Compound & Space group & Case & Functional & Remark & Result \\
\hline
TiAl & C2/m & - & DFT (LDA) & - & mean density of states in a window of roughly ±0.2 eV centred on E$_F$ 1.020 states/eV per atom \\
CuIn$_4$O$_7$ & C2/m & at 4 GPa & DFT-HSE06 & - & calculated bandgap energy 0.00 eV \\
Mg$_2$CsI$_5$ & C2 & - & GAM & - & heat of formation -1.11 eV atom⁻¹ \\
GaNiPdTi & F$\bar{4}$3m & - & DFT-r2SCAN & - & heat of formation -0.58 eV atom⁻¹ \\
Cs$_4$AsI & P4/mmm & P2/m order with 67% unlike pairs & PET-MAD-S 1.6 (machine-learned potential) & - & V/N 58.2 Å3/atom \\
YRh2B2C & I4/mmm & - & DFT-PBEsol & - & mean density of states in a window of roughly ±0.2 eV centred on E$_F$ 0.340 states/eV per atom \\
La2Lu2Ge2O & I4/mmm & - & DFT-PBEsol & - & min. optical phonon freq. at Γ (imag. as negative) 73.91 cm-1 \\
Al$_5$FeHf & P4/mmm & -2.4% biaxial strain in the (110) plane & DFT-HSE06 & - & calculated bandgap energy 0.00 eV \\
CS$_2$ & Pnma & at 1.5 GPa & DD-RSH-CAM & - & calculated lowest direct bandgap 5.042 eV \\
BaIrRhO6 & P312 & - & DFT-r2SCAN & doubtful: the average over energy may be far from the value at the Fermi level itself, and can even change the other way & mean density of states in a window of roughly ±0.2 eV centred on E$_F$ 0.489 states/eV per atom \\
Al$_4$Ni$_2$IrPt & Pmm2 & - & DFT-r2SCAN & - & crystallographic density D$_x$ 9.870 g/cm³; mean nearest-neighbor separation 2.495 angstrom; unit cell dimension a 2.933 angstrom; b-axis lattice constant 4.200 angstrom; c 8.368 angstrom; mean bond length between the Pt site and its 14 nearest neighbours 2.757 angstrom \\
Mg3Y3Au2Cu & P-62m & - & DFT-r2SCAN & - & heat of formation -0.59 eV atom⁻¹ \\
Sr2RuPt3Si4 & P-4m2 & - & AM05 & - & heat of formation -0.89 eV atom⁻¹ \\
CO$_2$ & P4$_2$/mnm & at 1.5 GPa & GLLB-SC & - & m$_e$* 0.86 m_0 \\
ordered In$_{0.75}$Ga$_{0.25}$Sb & I$\bar{4}$2m & +2% uniaxial strain along [110] & DFT-r2SCAN & - & energy difference ΔE with respect to the unstrained lattice 2.494 meV atom⁻¹; axial stress under uniaxial loading (tensile positive) 1.206 GPa \\
La2Ir3CuGa4 & P-4m2 & -2% biaxial strain in the (110) plane & PET-OMAD-S (machine-learned potential) & - & energy difference ΔE with respect to the unstrained lattice -0.009 meV atom⁻¹; mean biaxial stress (tension positive) -0.073 GPa \\